Si(100)-(2×1), with one H on each dimer atom, after adding 2.5 HCl per nm², one impact of a neutral 25 eV Ar atom, incident along the normal, on a line that passes 0.89 Å from H 0.8 Å below the top and 0.40 Å from Si 2.1 Å below the top, slab at 0 K, depths below the host's highest atom, negative above it by r²SCAN molecular dynamics (remark: one trajectory, not a mean) -> distance from the projectile to its nearest atom (at 35.1 fs) 1.69 Å, distance from the projectile to its nearest atom (at 56.8 fs) 2.48 Å, distance from the projectile to its nearest atom (at 131.9 fs) 2.78 Å, distance from the projectile to its nearest atom (at 209.3 fs) 2.48 Å, distance from the projectile to its nearest atom (at 296.5 fs) 3.20 Å, distance from the projectile to its nearest atom (at 353.7 fs) 3.76 Å
amorphous In-Ga-Zn-O (In:Ga:Zn = 5:1:6), O atom (bonded to 1 In and 3 Zn; to 2 In and 2 Zn without the defect; 3.14 Å from the defect) at an O vacancy with one H 2.5 Å away (charge -1; as H on metal; the missing O was bonded to 2 In and 2 Zn; the metals nearest to the vacant site are In at 1.6 Å, In at 1.9 Å, In at 2.5 Å, Zn at 2.5 Å and Zn at 2.8 Å) by r2SCAN meta-GGA (remark: not checked against measurements; a learned potential made the glass; it may ionize in a larger cell; metals trap two of the electrons, and in HSE06 such forms are almost never as stable as charge +1; includes a lasting rearrangement of the glass; without the cell's charged background, about 0.2 eV higher per unit of positive charge; with the core hole its sign may differ) -> initial-state O 1s binding-energy shift (relative to its element's mean in the defect-free film) -0.28 eV, initial-state O 1s binding-energy shift (relative to the same atom without the defect) -0.16 eV